First-principles data

crystal, case, theory, remark, ⁷⁵As hyperfine principal component A_1 (ordered by increasing magnitude) [MHz], intermediate-magnitude principal value of the ⁷⁵As hyperfine tensor [MHz], ⁷⁵As hyperfine principal component A_zz (largest in magnitude) [MHz]
zinc-blende gallium monoarsenide, "F atom occupying an As lattice site, charge +1, spin 1/2, about Cs symmetry, nucleus: As with 4 Ga at 2.45 to 2.48 Å, 2.48 Å from the atom with the most spin", HSE06, this charge is never the stable one; the isotropic part lacks core polarization; in a test radical the isotropic part was over 25% off the all-electron value, 49.7, 53.7, 85.2
monoclinic gallium sesquioxide, "As atom occupying an O lattice site, charge +2, spin 1/2, on the O site with 3 Ga at a mean 1.91 Å, about C1 symmetry, nucleus: As with 1 O at 1.83 Å and 2 Ga at 2.31 to 2.48 Å, part of the defect and with the most spin", HSE06, this charge is never the stable one; the isotropic part lacks core polarization; in a test radical the isotropic part was over 25% off the all-electron value, -175, -186, 539
diamond (carbon), "substitutional As, charge 0, spin 1/2, about C3v symmetry, nucleus: As with 4 C at 1.77 to 1.79 Å, part of the defect and with the most spin", HSE06, the cell is far too small for this state; the isotropic part lacks core polarization; in a test radical the isotropic part was over 25% off the all-electron value, -18.9, -18.9, 74.4